{"compound": "Si(111), with one H on each top Si atom", "system": "etch step (*Si)2SiBr2 + Br(g) → (*Si)SiBr3 + *Si• (Br• breaking the Si-Si back bond; once the site has reacted with 1 HBr), 1.15 nm² cell", "method": "rev-vdW-DF2//r2SCAN+rVV10", "remark": "r2SCAN+rVV10 missed its lab check on barriers; its electronic state is in doubt; semilocal DFT tends to lower or remove radicals' barriers; the path was followed in a higher electronic state; the saddle covers only a later part of the step", "forward activation energy, relative to the initial state (IS) [eV]": 0.00, "overall barrier height, max(Ej − Ei) for state j after state i [eV]": 0.00}
{"compound": "the aqueous reaction H2O2 + Ge(SiH3)3(SiH2OH) → H2O + Ge(SiH3)3(OSiH2OH)", "system": "undissociated molecules at 1 mol/L in pure water, no explicit solvent", "method": "PBE0-D3(BJ)/SMD//B3LYP-D4", "remark": "checked against only a few measurements", "reaction Gibbs energy ΔrG at 25 °C [kJ/mol]": -410.6}
{"compound": "substrate-free ZrO2 film with a thickness of 8 cation layers, cut parallel to the (111) plane of the polar Pca21 crystal", "system": "polar axis c, with 4 H2O taken up on each face and 1 × (H⁺ taken off on the positive face and H⁺ added on the negative face) per 46 Å² cell", "method": "r2SCAN on r2SCAN+rVV10 geometries", "remark": "not checked against measurements; some molecules are loosely bound and turn easily; sensitive to the arrangement of H", "vacuum level difference between the polar faces (positive minus negative) [eV]": 0.96}
{"compound": "amorphous Al2O3 with 7.2 OH per nm²", "system": "dimethylbis(methylcyclopentadienyl)hafnium adsorbed, 2.22 nm² cell", "method": "r2SCAN+rVV10", "remark": "not checked against measurements; includes a surface proton's move; one patch of a glass that a learned potential made; the slab has a lower form", "molecular adsorption energy, E(surface + molecule) − E(surface) − E(molecule) [eV]": -1.06}
{"compound": "amorphous InGaZnO4 (cooled at 270 K/ps)", "system": "In atom (bonded to 5 O at 2.06 to 2.27 Å), defect-free, quenched sample 5", "method": "r2SCAN with semicore states", "remark": "such values missed their lab check, which had only other elements; a learned potential made the glass", "C_Q (e²qQ/h) of ¹¹⁵In [MHz]": -98}
{"compound": "lutetium-doped wurtzite GaN (8.33% of cation sites)", "system": "(0001) film at -2% biaxial strain, one quasi-random Ga44Lu4N48 cell, single domain", "method": "r2SCAN+rVV10", "remark": "not checked against measurements", "e33 [C/m2]": 0.67, "e31 [C/m2]": -0.62, "e15 [C/m2]": -0.42, "thin-film piezoelectric stress constant e31,f (clamped) [C/m2]": -0.83}
{"compound": "D022 Al3Ti(112) roughened by a half-monolayer strip of its own atoms between two straight steps", "system": "steps about 10.8 Å apart, 110 Å² surface cell", "method": "DFT-r2SCAN", "remark": "not checked against measurements", "fraction of reflected electrons with conserved in-plane wavevector": 0.32, "electron interband reflection coefficient": 0.32}
{"compound": "2H-WS2", "space_group": "P63/mmc", "system": "As on W's site", "method": "r2SCAN+rVV10 with HSE06 band edges", "remark": "this method missed its lab check", "ε(0/-) − Ev [eV]": 0.42, "Ec − ε(0/-) [eV]": 1.16}